DFT results

When Co3NiMn4 (space group Im-3m) is calculated with PBEsol, the 589 nm reflectivity is 62.09 %, the n(589 nm) is 4.008, the optical constant k at λ = 589 nm is 4.148, the n(193 nm) is 0.909 and the optical constant k at λ = 193 nm is 1.787. We ran HSE06 on Ga substituting for Al (site 2 of 3) in Pt2NiAl3 (space group R3m) (4.76% Ga) and found that its density of electronic states g(E) within roughly 0.4 eV on either side of the Fermi level is 0.356 states/eV per atom. We ran HSE06 on the (112̄0) facet of rhombohedral Zr₂Ni₃Sn₂ (space group #160) (t_film = 4.3 Å) (remark: doubtful: it includes the strain energy of another functional's geometry) and found that its surface energy is 1.76 J/m². When rhombohedral Ir₂Co₅ (space group #166) is calculated with PBEsol, the second-order elastic constant C13 is 122.9 GPa, the second-order elastic constant C33 is 458.5 GPa, the second-order elastic constant C44 is 116.7 GPa, the maximum local spin moment is 1.756 μ_B, the VRH Poisson's ratio is 0.269 and the polycrystalline longitudinal elastic wave velocity vl is 5.705 km s⁻¹. When tetragonal MgHgGePbP₄ (space group #82) is calculated with rSCAN, the enthalpy of mixing ΔH_mix from the I4̄ end members Hg₂GePbP₄ and Mg₂GePbP₄ is 1.056 meV atom⁻¹. When Ga at the Si position in hexagonal TiSiC₂ (space group #186) (1-in-8 replacement) is calculated with PBEsol, the energy of substitution is 2.19 eV. We ran OFR2 on neutral N on the C site in trigonal Ti₂TaC₂N (space group #164) (24-atom supercell, referenced to the pure elements) (remark: doubtful: it includes the strain energy of another functional's geometry) and found that its formation enthalpy is -1.33 eV. When tetragonal Ta₃W (space group #123) is calculated with HSE06 (remark: doubtful), the mixing energy relative to W and Ta in the Im3̄m structure is -23.13 meV atom⁻¹. We ran PBEsol on monoclinic AgCdInS₃ (space group #8) and found that its lowest ω_opt(Γ) (< 0 if imaginary) is 35.01 cm⁻¹. We ran r2SCAN on the (101̄0) facet of rhombohedral Ta₃Nb₃Pt₂ (space group #155) (t_film = 8.4 Å) and found that its calculated band gap is 0.00 eV. We ran r2SCAN+SOC on Ti3C2Si (space group P63/mmc) and found that its density of electronic states g(E) within roughly 0.4 eV on either side of the Fermi level is 0.296 states/eV per atom. When WPt2 (space group C2/m) is calculated with r2SCAN, the density of electronic states g(E) within roughly 0.4 eV on either side of the Fermi level is 0.495 states/eV per atom.